With r²SCAN, we obtain for ordered CuInSe0.5S1.5 in C2 a B/G of 2.68, a longitudinal sound velocity v_L of 4.58 km/s, a shear wave velocity of 2.29 km/s, a mean acoustic wave velocity of 2.56 km/s, a Debye characteristic temperature of 273 K and a lower limit of lattice thermal conductivity of 0.65 W/(m K).
Calculations on BiSF in Pnma with r2SCAN + spin-orbit coupling yield a spin-splitting energy ΔE (VB) of 0.00 meV, a valence-band spin-splitting coefficient α of 0.00 eV Å, a conduction-electron spin splitting of 0.00 meV and a spin-splitting parameter α of the conduction band of 0.00 eV Å.
Calculations on TlGaHfBr6 in P-31c with r2SCAN+rVV10 yield an average volume per atom of 34.7 Å3/atom.
Calculations on Sr2LaAl2Sb4 in C2/m with r2SCAN+rVV10 yield a shear modulus of elasticity of 16.8 GPa, a modulus of elasticity of 44.3 GPa, a negative ratio of transverse to axial strain of 0.31, a density of 5.10 g/cc, a hydrostatic bulk modulus of 39.6 GPa and a universal anisotropy factor A_U of 1.2.